We ran HSE06@PBE on hexagonal lanthanum oxysulfide (space group P-3m1) ([11-20], [1-100] shear strain component = +2.25%) and found that its calculated smallest direct gap is 4.760 eV.

When SbBN2 (space group Amm2) is calculated with vdW-DF-C09, the calculated smallest direct gap is 1.595 eV.